Calculated properties

crystal	symmetry	case	functional	remark	result	experiment
polar o-phase of Hf0.5Zr0.5O2 (Pca2₁)	-	(001) film, -2% biaxial strain, one Hf16Zr16O64 SQS	GGA-PBEsol	not checked against measurements	unit-cell parameter a 5.137 Å; b 4.934 Å; unit-cell edge c 5.126 Å	-
BaAg2	P6/mmm	-	GGA-PBEsol	-	a-axis lattice constant 4.796 Å; unit-cell edge length c 4.259 Å	-
wz-GaN with Sc on 50% of all cation sites, added plane by plane to adjacent (0001) layers	-	no applied stress or strain, modeled with a Ga24Sc24N48 cell	HSE	-	unit-cell parameter a 3.342 Å; unit-cell edge c 5.310 Å	-
Pca2_1 HfO2:Ca with 3.12% Ca on the cation sublattice and 1.56% compensating plus 1.56% uncompensated V_O on the O sublattice	-	stress-free, Hf31CaO62 SQS supercell, one configuration	r2SCAN+rVV10	not checked against measurements	unit-cell parameter a 5.231 Å; b 5.017 Å; unit-cell edge c 5.056 Å	-
Ti2InC	P63/mmc	-	RPBE	-	a-axis lattice constant 3.1671 Å; unit-cell edge length c 14.3439 Å	a = 3.13, c = 14.06 Å (MAX phase)
polar orthorhombic (Pca21) ZrO2 with Al on 3.12% of the cation sites, Ga on 3.12% of the cation sites and compensating vacancies on 1.56% of the O sites	-	stress-free, one quasi-random Zr30AlGaO63 cell	r2SCAN+rVV10	not checked against measurements	unit-cell parameter a 5.260 Å; b 5.047 Å; unit-cell edge c 5.074 Å	-
D022 Al3Hf	-	D0_22 structure	RPBE	-	a-axis lattice constant 3.9738 Å; unit-cell edge length c 8.9656 Å	a = 3.893, c = 8.925 Å (D022)
wurtzite Al0.75Sc0.25N with Mg on 8.33% of the cation sites and Ti on 8.33% of the cation sites	-	stress-free, one quasi-random Al28Sc12Ti4Mg4N48 cell	HSE	not checked against measurements	unit-cell parameter a 3.270 Å; unit-cell edge c 4.979 Å	-
wurtzite AlN with 4.17% Ca and 4.17% Sn on the cation sublattice	-	stress-free, Al44Ca2Sn2N48 SQS supercell, one configuration	HSE	not checked against measurements	unit-cell parameter a 3.148 Å; unit-cell edge c 5.025 Å	-
polar orthorhombic (Pca21) HfO2 with Ti on 12.5% of the cation sites	-	(111) film at 0% biaxial strain, one quasi-random Hf28Ti4O64 cell	r²SCAN	not checked against measurements	unit-cell parameter a 5.244 Å; b 4.983 Å; unit-cell edge c 5.033 Å	-
zinc blende Ga0.75Sc0.25N with B on 16.7% of the cation sites	-	stress-free, one quasi-random Ga28Sc12B8N48 cell	r2SCAN+rVV10	not checked against measurements	unit-cell parameter a 4.469 Å	-
Ga/Ta co-substituted rutile TiO2 (4 Ga and 4 Ta per 8 f.u., each replacing one Ti)	-	most favorable arrangement found, cell and ions relaxed, space group P-421m, axes referred to ideal rutile, a ≤ b	DFT-LDA	not checked against measurements	cell parameter a 4.601 Å; lattice constant b 4.601 Å; cell parameter along the c axis 3.011 Å; formula unit volume V_fu 31.87 Å^3	-
polar orthorhombic (Pca21) HfO2 with Nd on 6.25% of the cation sites and compensating vacancies on 1.56% of the O sites	-	stress-free, Hf30Nd2O63 SQS supercell, one configuration	DFT-LDA	not checked against measurements	unit-cell parameter a 5.206 Å; b 5.000 Å; unit-cell edge c 5.035 Å	-
B-doped layered hexagonal GaN (16.7% of cation sites, layers held flat)	-	0% biaxial strain relative to the wurtzite phase's (0001) plane, one Ga40B8N48 SQS cell	GGA-PBEsol	not checked against measurements	unit-cell parameter a 3.074 Å; unit-cell edge c 5.366 Å	-
NaCl-type AlN with zinc substituting for 12.5% of the cations and charge-balancing vacancies at 4.17% of the nitrogen positions	-	stress-free, Al42Zn6N46 SQS supercell, one configuration	r2SCAN+rVV10	not checked against measurements	unit-cell parameter a 4.076 Å	-
rock-salt-structured MgO with Mg-site Be substitution (4 in 16 f.u.)	-	one quasi-random cell, (001) film clamped to the lattice of TiN, space group P1, pseudocubic axes a ≤ b	GGA-PBEsol	not checked against measurements	cell parameter a 4.192 Å; lattice constant b 4.197 Å; cell parameter along the c axis 4.176 Å; formula unit volume V_fu 18.35 Å^3; largest absolute difference between a cell angle and 90° 1.5 °	-
polar orthorhombic (Pca21) ZrO2 with Al on 3.12% of the cation sites and Ta on 3.12% of the cation sites	-	stress-free, one quasi-random Zr30AlTaO64 cell	HSE	not checked against measurements	unit-cell parameter a 5.271 Å; b 5.039 Å; unit-cell edge c 5.069 Å	-
D023 Al3Zr	I4/mmm	D023 structure	r²SCAN	-	a-axis lattice constant 4.0016 Å; unit-cell edge length c 17.2244 Å	a = 4.01, c = 17.32 Å (tetragonal)
rock salt Ga0.75Sc0.25N with compensating vacancies on 4.17% of the cation sites and compensating vacancies on 4.17% of the N sites	-	stress-free, one quasi-random Ga34Sc12N46 cell	r2SCAN+rVV10	-	unit-cell parameter a 4.323 Å	-
zb-AlN:Ca,Zr with Ca on 16.7% and Zr on 16.7% of cation sites	-	stress-free, Al32Ca8Zr8N48 SQS supercell, one configuration	GGA-PBEsol	not checked against measurements	unit-cell parameter a 4.607 Å	-
polar orthorhombic (Pca21) ZrO2 with Ga on 6.25% of the cation sites and compensating vacancies on 1.56% of the O sites	-	(111) film, +2% biaxial strain, one Zr30Ga2O63 SQS	r2SCAN+rVV10	not checked against measurements	unit-cell parameter a 5.309 Å; b 5.083 Å; unit-cell edge c 5.100 Å	-
polar orthorhombic (Pca21) HfO2 with Sr on 6.25% of the cation sites and compensating vacancies on 3.12% of the O sites, with the dopants filling adjacent cation planes in turn, normal to the polar phase's b axis	-	stress-free, Hf30Sr2O62 cell	r²SCAN	not checked against measurements	unit-cell parameter a 5.276 Å; b 5.039 Å; unit-cell edge c 5.109 Å	-
TiO2 (rutile, 16 f.u.) with Mg-for-Ti substitution (×1) and interstitial Mg (×1)	-	energetically most favorable arrangement found, stress-free monoclinic cell (Cm), referred to ideal rutile axes with a ≤ b	GGA-PBEsol	not checked against measurements; the rutile cell can't hold a distortion that may lower it	cell parameter a 4.636 Å; lattice constant b 4.730 Å; cell parameter along the c axis 2.933 Å; formula unit volume V_fu 32.15 Å^3; largest absolute difference between a cell angle and 90° 1.5 °	-
wurtzite ZnO with 4.17% Li and 4.17% Sc on the cation sublattice	-	stress-free, Zn44Li2Sc2O48 SQS supercell, one configuration	GGA-PBEsol	not checked against measurements	unit-cell parameter a 3.237 Å; unit-cell edge c 5.200 Å	-